Calculated properties

Task: estimate the r²SCAN+SOC result for a neutral Ru antisite on the Zn site (site 4 of 4) in Ru2CuZn9 (space group P4/mmm) (48-atom host supercell, chemical potentials taken from the elemental phases) (remark: doubtful: it includes the strain energy of another functional's geometry).
Answer: formation energy 0.68 eV

Q: What does r²SCAN give for the (10-10) facet of CsK2At3 (space group P-3m1) (d_slab = 4.5 Å)?
A: The electron affinity is 1.98 eV.

Task: estimate the PBEsol result for Cd4Se3Te (space group Pc).
Answer: computed widest gap near the Fermi level 0.447 eV and computed gap between filled and empty levels 0.447 eV

Q: What does r²SCAN give for a Te atom occupying a Br lattice site in Sr2H2BrI (space group P4mm) (1 out of 4)?
A: The net spin moment of the cell is 1 μB and the largest spin moment on one atom is 0.591 μB.

Q: What does PBEsol give for the (100) surface of Fe2CoPdNi2 (space group C2/m) (15.1 Å film)?
A: The surface energy is 2.36 J/m2.

Q: What does r²SCAN give for a thin film exposing the (110) face of MnAl4 (thickness ≈ 9 Å, indexed as {210} in the underlying cubic cell, In substituted for the outermost Al)?
A: The density of states within about 0.2 eV of the Fermi level is 0.476 states/eV per atom, the spin polarisation near the Fermi level is -19.49 % and the largest spin moment on one atom is 2.820 μB.

Task: estimate the PBEsol result for the (100) facet of Na4InBr5 (space group I4/m) (d_slab = 14.4 Å).
Answer: ionization energy 4.10 eV

Task: estimate the r²SCAN result for a Cl atom occupying a Se lattice site (site 2 of 9) in a sheet of HfSn4SSe9 (1 out of 18).
Answer: computed widest gap near the Fermi level 0.634 eV and computed gap between filled and empty levels 0.000 eV

Task: estimate the HSE06 result for TaVSi (space group P-62m).
Answer: density of states within about 0.4 eV of the Fermi level 0.176 states/eV per atom, spin polarisation near the Fermi level -19.00 % and largest spin moment on one atom 1.546 μB

Q: What does SevenNet-0 (machine-learned potential) give for an Al atom occupying a B lattice site in Ba4B2N4O (space group Cmce) (1 out of 8)?
A: The substitution energy is 3.22 eV.

Task: estimate the PBEsol result for the (010) surface of TiAl2 (space group Pmmn) (5.6 Å film).
Answer: work function 4.03 eV

Q: What does BEEF-vdW give for La5TaNbO12 (space group C2) (remark: doubtful: it includes the strain energy of another functional's geometry)?
A: The formation energy is -3.36 eV/atom.

Q: What does vdW-DF-cx give for a neutral Sb vacancy (4-fold site) in Sr2Ni4SnSb3 (space group P-4m2) (30-atom cell, from the pure elements) (remark: doubtful: it includes the strain energy of another functional's geometry)?
A: The formation energy is 2.30 eV.

Task: estimate the r²SCAN+D3(BJ) result for Sb substituting for Sn in alpha-SnO (space group P4/nmm) (12.5% Sb).
Answer: lattice constant a 3.777 Å, lattice constant c 4.639 Å, mean distance from the doped site to its 4 nearest neighbours 2.108 Å and change in volume per atom -3.905 %

Task: estimate the rSCAN result for a neutral W vacancy defect in Ta2WRu (space group Fm-3m) (supercell size: 32 atoms).
Answer: density of states within about 0.4 eV of the Fermi level 0.378 states/eV per atom

Q: What does PBEsol give for a neutral O interstitial in Mg2WRh3 (space group P4/mmm) (24-atom cell, from the pure elements)?
A: The formation energy is -1.95 eV.

Task: estimate the v2-sregTM result for YNi2SiP (space group I4mm).
Answer: density of states within about 0.4 eV of the Fermi level 0.484 states/eV per atom

Q: What does WC give for As substituting for Ge (next to 1 Si and 3 Sn) in SnGe4Si (space group P3m1) (1 in 16) (remark: doubtful: it includes the strain energy of another functional's geometry)?
A: The substitution energy is 0.00 eV.

Q: What does LDA give for the (100) facet of Al5NP3As (space group Imm2) (d_slab = 7.5 Å) (remark: doubtful: it includes the strain energy of another functional's geometry)?
A: The surface energy is 1.03 J/m2.

Q: What does PBEsol give for the (10-11) facet of Ta7Ni6 (space group R-3m) (d_slab = 8.3 Å)?
A: The density of states within about 0.2 eV of the Fermi level is 1.099 states/eV per atom.

Q: What does PBEsol+SOC give for the (0001) facet of Ba4Au3 (space group R-3m) (d_slab = 9.1 Å)?
A: The density of states within about 0.2 eV of the Fermi level is 1.097 states/eV per atom.

Q: What does PBEsol give for MgSn4Se5 (space group C2/m)?
A: The formation energy is -0.58 eV/atom.

Q: What does optB88-vdW give for B3 BeS?
A: The computed widest gap near the Fermi level is 3.264 eV and the computed gap between filled and empty levels is 3.264 eV.
Experimentally, BeS (F-43m) has a band gap of 5.5 eV.

Q: What does r²SCAN give for In4Al19GeAs4Sb20 (space group P3m1)?
A: The computed widest gap near the Fermi level is 0.327 eV.

Task: estimate the r²SCAN result for CsRb2Ag3As2 (space group R-3m).
Answer: lattice constant a 6.235 Å and lattice constant c 22.00 Å

Q: What does BEEF-vdW give for the (010) surface of MnFe2Ni3 (space group Amm2) (5.2 Å film) (remark: doubtful: it includes the strain energy of another functional's geometry)?
A: The surface energy is 2.06 J/m2.

Q: What does r²SCAN give for Sr2RuCuZn6 (space group C2/m)?
A: The density of states within about 0.4 eV of the Fermi level is 0.419 states/eV per atom.

Q: What does r²SCAN give for a neutral Cu antisite on the Ag site in Sc4Pt2AgCu (space group R-3m) (32-atom host supercell, chemical potentials taken from the elemental phases)?
A: The formation energy is -0.07 eV.

Q: What does AM05 give for a Pd atom occupying a Ca lattice site in cubic CaF2 (1 out of 8)?
A: The net spin moment of the cell is 2 μB and the largest spin moment on one atom is 1.369 μB.

Task: estimate the LDA result for the (001) surface of tetragonal YNbO4 (space group I41/a) (10.9 Å film) (remark: doubtful: it includes the strain energy of another functional's geometry).
Answer: surface energy 1.14 J/m2

Q: What does PBEsol give for a neutral As vacancy defect (site 5 of 7) in In3Al4As7 (space group Cm) (supercell size: 42 atoms) (remark: doubtful: the moment doesn't fit the electron count, so bands are partly filled on this k-mesh)?
A: The net spin moment of the cell is 0.516 μB and the largest spin moment on one atom is 0.055 μB.

Q: What does r²SCAN give for neutral interstitial C in Ca2PtAl3 (space group R-3m) (supercell size: 24 atoms)?
A: The largest shift of a host atom is 0.324 Å.